formula & space group & method & magnetocrystalline anisotropy K [MJ/m³] & magnetocrystalline energy [meV per magnetic atom] \\
\hline
Sc2VPd9 & P4/mmm & r2SCAN + spin-orbit coupling & -0.16 & -0.19 \\